Crystal  Case  Method  Remark  Result
interstitial H near the SiO2/Si(110) interface  bonded to 2 Si (charge +1) or 1 Si (charge -1), 3.4 Å into Si from interface 2  HSE06  one site in one model; this method missed its lab check  isotropic Si-29 hyperfine coupling of the atom with the most spin (charge state 0) -119.9 MHz
V_Ge near the interface of a pseudomorphic Si0.75Ge0.25 epilayer on Si(001)  d = 0.7 Å from interface 1 into Si0.75Ge0.25, NN: 4 Si  HSE06  one site in one model; this method missed its lab check  isotropic Si-29 hyperfine coupling of the atom with the most spin (charge state +1) -267.2 MHz
trivalent silicon defect bonded to three carbon atoms near the interface of SiO2 on the polar faces of 4H-SiC  at a depth of 0.8 Å in 4H-SiC, measured from interface 1 between its Si face (0001) and SiO2  HSE06  one site in one model; this method missed its lab check  isotropic Si-29 hyperfine coupling of the atom with the most spin (charge state 0) -623.7 MHz